Formula & Symmetry & System & Functional & Remark & Result \\
\hline
HfZrO4 & Pc & C on O's site next to Ta on Hf's site, an ordered alloy, in its lowest form at each charge & DD-r²SCAN & not checked against measurements & charge-state +3 relaxation volume, Fermi level pinned to the valence band edge 4.0 Å^3; relaxation volume ΔV_rel of the +3 charge state, Fermi energy at the conduction band edge 10.5 Å^3; change in formation energy per unit tensile biaxial strain in the (001) plane for charge state +3 with the Fermi level at the valence band maximum -92 meV/%; strain derivative of the defect formation energy under uniaxial tension along [100], charge state +3, Fermi level at the VBM -47 meV/% \\
theta-Al₂O₃ & - & O-site vacancy neighboring a substitutional Ga impurity at the Al site (V_O–Ga_Al), lowest-energy configuration for each charge state & r²SCAN & not checked against measurements & relaxation volume ΔV_rel of the 0 charge state -0.2 Å^3; dE_f/dε for biaxial strain in the (001) plane, tension positive, q = 0 41 meV/%; strain coefficient of the formation energy for uniaxial stress along [100], tension positive, charge state q = 0 -37 meV/% \\
4H-SiC & P63mc & Al on Si's site next to Si on C's site, in its lowest form at each charge & r²SCAN & not checked against measurements & charge-state +1 relaxation volume, Fermi level pinned to the valence band edge 15.4 Å^3; relaxation volume ΔV_rel of the +1 charge state, Fermi energy at the conduction band edge 15.7 Å^3; change in formation energy per unit tensile biaxial strain in the (001) plane for charge state +1 with the Fermi level at the valence band maximum -653 meV/%; strain derivative of the defect formation energy under uniaxial tension along [100], charge state +1, Fermi level at the VBM -261 meV/% \\
GaP & - & Co in an interstitial position (Coᵢ), most stable configuration on the diffusion path & PBEsol & a rival form or path lies close; not checked against measurements & charge-state +1 relaxation volume, Fermi level pinned to the valence band edge 4.1 Å^3; relaxation volume ΔV_rel of the +1 charge state, Fermi energy at the conduction band edge 0.8 Å^3 \\
alpha-quartz SiO2 & P3221 & Ge on Si's site next to interstitial O, in its lowest form at each charge & DD-r²SCAN & not checked against measurements & charge-state -1 relaxation volume, Fermi level pinned to the valence band edge 15.0 Å^3; relaxation volume ΔV_rel of the -1 charge state, Fermi energy at the conduction band edge -5.7 Å^3 \\
monoclinic HfO₂ & - & O-site vacancy neighboring a substitutional Lu impurity at the Hf site (V_O–Lu_Hf), lowest-energy configuration for each charge state & r²SCAN & not checked against measurements & relaxation volume ΔV_rel of the 0 charge state 2.7 Å^3 \\
wurtzite GaN & P63mc & Li on Ga's site next to Mn on Ga's site, in its lowest form at each charge & HSE06 & not checked against measurements & relaxation volume ΔV_rel of the 0 charge state -1.0 Å^3; dE_f/dε for biaxial strain in the (001) plane, tension positive, q = 0 4 meV/%; minimum ∂E_form/∂ε over orientations, uniaxial tension along [100] with lateral relaxation, charge state 0 -1 meV/%; maximum ∂E_form/∂ε over orientations, uniaxial tension along [100] with lateral relaxation, charge state 0 7 meV/% \\
baddeleyite (ZrO₂) & - & substitutional Si impurity at the Zr site neighboring a substitutional Cl impurity at the O site (Si_Zr–Cl_O), lowest-energy configuration for each charge state & r²SCAN & not checked against measurements & charge-state +1 relaxation volume, Fermi level pinned to the valence band edge 4.8 Å^3; relaxation volume ΔV_rel of the +1 charge state, Fermi energy at the conduction band edge 4.9 Å^3; change in formation energy per unit tensile biaxial strain in the (001) plane for charge state +1 with the Fermi level at the valence band maximum 141 meV/%; strain derivative of the defect formation energy under uniaxial tension along [100], charge state +1, Fermi level at the VBM 22 meV/% \\
sinoite (Si₂N₂O) & - & O-site vacancy neighboring a substitutional C impurity at the N site (V_O–C_N), lowest-energy configuration for each charge state & DD-r²SCAN & not checked against measurements & relaxation volume ΔV_rel of the 0 charge state -3.8 Å^3 \\
rock-salt TaC & Fm-3m & Li on Ta's site & r²SCAN & not checked against measurements & V_rel -1.8 Å^3; dE_f/dε for biaxial strain in the (001) plane, tension positive 61 meV/%; dE_f/dε (uniaxial stress ∥ [100], tensile ε > 0) 26 meV/% \\
rutile SnO2 & P42/mnm & Pt on Sn's site, in its lowest form at each charge & HSE06 & not checked against measurements & charge-state +1 relaxation volume, Fermi level pinned to the valence band edge -5.0 Å^3; relaxation volume ΔV_rel of the +1 charge state, Fermi energy at the conduction band edge 3.9 Å^3 \\
AlN & - & substitutional Hf impurity at the Al site neighboring a substitutional Ge impurity at the Al site (Hf_Al–Ge_Al), lowest-energy configuration for each charge state & r²SCAN & not checked against measurements & relaxation volume ΔV_rel of the 0 charge state 14.6 Å^3; dE_f/dε for biaxial strain in the (001) plane, tension positive, q = 0 -244 meV/%; minimum ∂E_form/∂ε over orientations, uniaxial tension along [100] with lateral relaxation, charge state 0 -101 meV/%; maximum ∂E_form/∂ε over orientations, uniaxial tension along [100] with lateral relaxation, charge state 0 -80 meV/% \\
beta-Ga2O3 & C2/m & C on O's site next to Zn on Ga's site, in its lowest form at each charge & HSE06 & not checked against measurements & charge-state +3 relaxation volume, Fermi level pinned to the valence band edge 8.6 Å^3; relaxation volume ΔV_rel of the +3 charge state, Fermi energy at the conduction band edge 30.9 Å^3; change in formation energy per unit tensile biaxial strain in the (001) plane for charge state +3 with the Fermi level at the valence band maximum -132 meV/%; strain derivative of the defect formation energy under uniaxial tension along [100], charge state +3, Fermi level at the VBM -40 meV/% \\
wurtzite BeO & - & substitutional F impurity at the O site neighboring a substitutional B impurity at the Be site (F_O–B_Be), lowest-energy configuration for each charge state & DD-r²SCAN & not checked against measurements & relaxation volume ΔV_rel of the 0 charge state 5.1 Å^3; dE_f/dε for biaxial strain in the (001) plane, tension positive, q = 0 -138 meV/%; minimum ∂E_form/∂ε over orientations, uniaxial tension along [100] with lateral relaxation, charge state 0 -139 meV/%; maximum ∂E_form/∂ε over orientations, uniaxial tension along [100] with lateral relaxation, charge state 0 48 meV/% \\
zinc-blende InP & F-43m & Sn on In's site next to a vacancy of P, in its lowest form at each charge & HSE06 & - & charge-state +2 relaxation volume, Fermi level pinned to the valence band edge 7.6 Å^3; relaxation volume ΔV_rel of the +2 charge state, Fermi energy at the conduction band edge 36.0 Å^3; change in formation energy per unit tensile biaxial strain in the (001) plane for charge state +2 with the Fermi level at the valence band maximum -31 meV/%; strain sensitivity of the defect formation energy under [110] uniaxial tensile stress, signed minimum over orientations (q = +2, Fermi level at VBM) -16 meV/%; max. dE_f/dε over orientations (uniaxial stress ∥ [110], tensile ε > 0, q = +2, EF = E_VBM) -14 meV/% \\
AlAs & - & B in an interstitial position (Bᵢ), most stable configuration on the diffusion path & PBEsol & a rival form or path lies close; not checked against measurements & charge-state -1 relaxation volume, Fermi level pinned to the valence band edge 14.1 Å^3; relaxation volume ΔV_rel of the -1 charge state, Fermi energy at the conduction band edge 17.8 Å^3 \\
CuAl & C2/m & off-center N on the Cu site, Cu site, Wyckoff position 4i, nearest neighbor Al at 2.38 Å, β = 125° & r²SCAN & another form may be the real one; another form has nearly the same energy & relaxation volume in a 240-site supercell -1.8 Å^3; displacement of the N defect atom from its site center 1.45 angstrom \\
GaAs & - & substitutional S impurity at the As site neighboring antisite Ga on the As sublattice (S_As–Ga_As), lowest-energy configuration for each charge state & r²SCAN & the spin is unsure & charge-state +1 relaxation volume, Fermi level pinned to the valence band edge 2.2 Å^3; relaxation volume ΔV_rel of the +1 charge state, Fermi energy at the conduction band edge 19.9 Å^3; minimum dE_f/dε over defect orientations for biaxial tensile strain in the (001) plane, q = +1, EF at the VBM -25 meV/%; upper bound over defect orientations of the formation energy change per unit tensile biaxial strain in the (001) plane, charge +1, Fermi level at VBM -4 meV/%; strain sensitivity of the defect formation energy under [110] uniaxial tensile stress, signed minimum over orientations (q = +1, Fermi level at VBM) -38 meV/%; max. dE_f/dε over orientations (uniaxial stress ∥ [110], tensile ε > 0, q = +1, EF = E_VBM) 12 meV/% \\
Ni₃Si & Pm3̄m & one P atom captured by the Ni monovacancy, P with 11 Ni and 1 Si neighbors, one Si leaving its site to form the antisite Si_Ni & r²SCAN & rough, from a coarse k-mesh & V_rel 1.8 Å^3 \\
zinc blende BAs & - & substitutional Ni impurity at the B site (Ni_B), lowest-energy configuration for each charge state & HSE06 & not checked against measurements & charge-state -1 relaxation volume, Fermi level pinned to the valence band edge 11.2 Å^3; relaxation volume ΔV_rel of the -1 charge state, Fermi energy at the conduction band edge 12.2 Å^3; minimum dE_f/dε over defect orientations for biaxial tensile strain in the (001) plane, q = -1, EF at the VBM -194 meV/%; upper bound over defect orientations of the formation energy change per unit tensile biaxial strain in the (001) plane, charge -1, Fermi level at VBM -135 meV/%; strain sensitivity of the defect formation energy under [110] uniaxial tensile stress, signed minimum over orientations (q = -1, Fermi level at VBM) -142 meV/%; max. dE_f/dε over orientations (uniaxial stress ∥ [110], tensile ε > 0, q = -1, EF = E_VBM) -48 meV/% \\
Ge & - & P on a lattice site neighboring Bi on a lattice site (P_Ge–Bi_Ge), lowest-energy configuration for each charge state & HSE06 & - & relaxation volume ΔV_rel of the 0 charge state 11.1 Å^3; dE_f/dε for biaxial strain in the (001) plane, tension positive, q = 0 -65 meV/%; minimum ∂E_form/∂ε over orientations, uniaxial tension along [110] with lateral relaxation, charge state 0 -56 meV/%; maximum ∂E_form/∂ε over orientations, uniaxial tension along [110] with lateral relaxation, charge state 0 -8 meV/% \\
zircon (ZrSiO₄) & - & substitutional Y impurity at the Zr site neighboring a substitutional F impurity at the O site (Y_Zr–F_O), lowest-energy configuration for each charge state & HSE06 & not checked against measurements & relaxation volume ΔV_rel of the 0 charge state 8.3 Å^3; dE_f/dε for biaxial strain in the (001) plane, tension positive, q = 0 -134 meV/%; minimum ∂E_form/∂ε over orientations, uniaxial tension along [100] with lateral relaxation, charge state 0 -80 meV/%; maximum ∂E_form/∂ε over orientations, uniaxial tension along [100] with lateral relaxation, charge state 0 -49 meV/% \\
W & - & vacancy neighboring Mo on a lattice site (V_W–Mo_W), most stable configuration on the diffusion path & r²SCAN & a rival form or path lies close; the same calculation in PBEsol missed its lab check & V_rel -5.7 Å^3 \\
MgO & - & substitutional Ti impurity at the Mg site neighboring a substitutional Li impurity at the Mg site (Ti_Mg–Li_Mg), lowest-energy configuration for each charge state & r²SCAN & not checked against measurements & charge-state +1 relaxation volume, Fermi level pinned to the valence band edge 0.1 Å^3; relaxation volume ΔV_rel of the +1 charge state, Fermi energy at the conduction band edge 9.9 Å^3; minimum dE_f/dε over defect orientations for biaxial tensile strain in the (001) plane, q = +1, EF at the VBM -6 meV/%; upper bound over defect orientations of the formation energy change per unit tensile biaxial strain in the (001) plane, charge +1, Fermi level at VBM 9 meV/%; strain sensitivity of the defect formation energy under [110] uniaxial tensile stress, signed minimum over orientations (q = +1, Fermi level at VBM) -3 meV/%; max. dE_f/dε over orientations (uniaxial stress ∥ [110], tensile ε > 0, q = +1, EF = E_VBM) 8 meV/% \\